Simulation summary

## Rb2Te2 in Pbam
HSEsol results
magnetic moment: 0.00 μB per atom

## Fe6Ge4Zr in R-3m
DFT-r2SCAN results
magnetic moment: 0.00 μB per atom

## Na3Se3Ti in C2/m
r²SCAN+rVV10 results
magnetic moment: 0.00 μB per atom

## Zr5Pt3 in P63/mcm
DFT-r2SCAN results
magnetic moment: 0.00 μB per atom

## CuHgInTe3 in Cm
DFT-HSE06 results
magnetic moment: 0.00 μB per atom

## SeV3 in I-42m
DFT-r2SCAN results
remark: the magnetic order is undecided
magnetic moment: 0.09 μB per atom

## PdSiTa in Pnma
DFT-r2SCAN results
magnetic moment: 0.00 μB per atom

## BaCuSb in P63/mmc
DFT-r2SCAN results
magnetic moment: 0.00 μB per atom

## NiO6Rh3 in P2/m
DFT-r2SCAN results
magnetic moment: 0.15 μB per atom

## C4Hf6Pt in C2/m
r²SCAN+rVV10 results
magnetic moment: 0.00 μB per atom

## Nd2RuC4 in Ibam
DFT-r2SCAN results
remark: 4f moments left out
magnetic moment: 0.00 μB per atom

## Au3Ga4La in P4/mmm
r²SCAN+rVV10 results
magnetic moment: 0.00 μB per atom